| Formula | Space group | Theory | ΔE_f [eV per atom] |
|---|---|---|---|
| AsOCl (arsenic(III) oxychloride) | P4/nmm | SCAN+rVV10 | -0.94 |